| compound | symmetry | case | theory | remark | result |
|---|---|---|---|---|---|
| Hf₃C | R-3m | (10-14) surface | DFT (r2SCAN) | - | surface energy σ 1.9 J/m² |
| lithium tetrafluoroaluminate | P2₁/c | - | DFT (r2SCAN) | - | atomic volume 10 Å^3/atom |
| Co₂VTi₃O | Fd-3m | - | DFT (PBEsol) | the magnetic order is undecided | maximum atomic magnetic moment μ_max 0.21 μB; net magnetization 0.11 T; magnitude of the spin polarization at the Fermi level 17 %; ferromagnetic stabilization energy relative to the lowest competing magnetic order 2 meV per magnetic atom |
| Co₅Eu | Pnma | - | DFT (r2SCAN) | - | bulk modulus 117 GPa |
| Al₄Be₃O₉ | P-1 | - | DFT (r2SCAN) | - | net magnetic moment μ 0.0 μB/atom |
| Nb3V | Fm-3m | (110) surface | r2SCAN+rVV10 | - | work function φ 4.6 eV |
| HfSc₂MgCa₂O₈ | P2₁/c | (10-1) surface | DFT (r2SCAN) | - | surface energy σ 1.5 J/m² |
| IrRu | P-6m2 | (0001) surface | DFT (r2SCAN) | - | surface energy σ 2.7 J/m² |